Computed values

At the r2SCAN level, monoclinic CsNa2Cl3·2H2O (C2/c, No. 15) shows a vibrational free energy (50 K) of 125 meV/atom, a vibrational free energy (100 K) of 121 meV/atom, a vibrational free energy (200 K) of 105 meV/atom, a vibrational free energy (298 K) of 81 meV/atom, a vibrational free energy (600 K) of -26 meV/atom and a vibrational free energy (1000 K) of -217 meV/atom.
At the r2SCAN level, Na3IrO4 (Cmmm) shows a vibrational free energy (50 K) of 61 meV/atom, a vibrational free energy (100 K) of 60 meV/atom, a vibrational free energy (200 K) of 51 meV/atom, a vibrational free energy (298 K) of 34 meV/atom, a vibrational free energy (600 K) of -55 meV/atom and a vibrational free energy (1000 K) of -229 meV/atom.